First-principles data

Compound & Symmetry & System & Method & Theoretical band gap [eV] \\
\hline
tetragonal Hf₄MnRh₃ & P4/mmm & (110) facet, 4.5 Å thick film & HSE06 & 0.00 \\